DFT results

Calculations on gas-phase negative ion formation via e⁻ + BHBr2 → BBr2⁻ + H with B2GP-PLYP-D3(BJ)//ωB97X-D3(BJ) (remark: not checked against measurements) yield a thermochemical threshold energy at 0 K of 2.83 eV.

With PBE0-D3(BJ)//ωB97X-D3(BJ), we obtain for the gas-phase dissociative electron attachment e⁻ + ZnMe2 → ZnMe + CH3⁻ (remark: not checked against measurements) a thermochemical threshold energy at 0 K of 3.12 eV.

With r2SCAN-D4//ωB97X-D3(BJ), we obtain for gas-phase negative ion formation via e⁻ + HfI4 → HfI3⁻ + I (remark: not checked against measurements; a ground state's spin is unsure) a thermochemical threshold energy at 0 K of 2.29 eV.

With PBE0-D3(BJ)//ωB97X-D3(BJ), we obtain for the gas-phase dissociative electron attachment e⁻ + 1,3,5-C6H3F3 → C6H2F3⁻ (SMILES Fc1[c]c(F)cc(F)c1) + H (parent molecule: 1,3,5-trifluorobenzene) (remark: not checked against measurements) a thermochemical threshold energy at 0 K of 2.50 eV.

With r2SCAN-D4//ωB97X-D3(BJ), we obtain for the gas-phase ion-pair formation e⁻ + Zr(OMe)4(OH2) → Zr(OMe)4⁻ + H2O⁺ + e⁻ (remark: not checked against measurements) a thermochemical threshold energy at 0 K of 13.13 eV.

Calculations on the gas-phase dissociative electron attachment e⁻ + RuCp(CO) → Ru(CO) + Cp⁻ with B2GP-PLYP-D3(BJ)//ωB97X-D3(BJ) (remark: not checked against measurements) yield a thermochemical threshold energy at 0 K of 1.90 eV.

Calculations on the ionizing electron–Si(CF3)Cl2 collision in the gas phase that yields the SiCl2 cation, a neutral CF3 fragment and 2 free electrons with B2GP-PLYP-D3(BJ)//ωB97X-D3(BJ) (remark: not checked against measurements) yield a thermochemical threshold energy at 0 K of 11.19 eV.

Calculations on the gas-phase dissociative electron attachment e⁻ + SiEt3Cl → SiEt2Cl⁻ + C2H5 with PBE0-D3(BJ)//ωB97X-D3(BJ) (remark: not checked against measurements) yield a thermochemical threshold energy at 0 K of 2.16 eV.

Calculations on the gas-phase dissociative ionization e⁻ + SnCl3(NC4H8) → SnCl3⁺ + NC4H8 + 2 e⁻ (ligand: pyrrolidino) with r2SCAN-D4//ωB97X-D3(BJ) (remark: not checked against measurements) yield a thermochemical threshold energy at 0 K of 10.92 eV.

With PBE0-D3(BJ)//ωB97X-D3(BJ), we obtain for dissociative ionization of gaseous AsCl by electron impact to give As + Cl⁺ + 2 e⁻ (remark: not checked against measurements) a thermochemical threshold energy at 0 K of 16.20 eV.

With CCSD(T)//ωB97X-D3(BJ), we obtain for the gas-phase ion-pair formation e⁻ + ZnCl(OH) → Zn(OH)⁺ + Cl⁻ + e⁻ (remark: not checked against measurements) a thermochemical threshold energy at 0 K of 9.64 eV.

Calculations on the gas-phase ion-pair formation e⁻ + GaCl2(SMe) → GaCl2⁻ + SMe⁺ + e⁻ with B2GP-PLYP-D3(BJ)//ωB97X-D3(BJ) (remark: not checked against measurements) yield a thermochemical threshold energy at 0 K of 9.38 eV.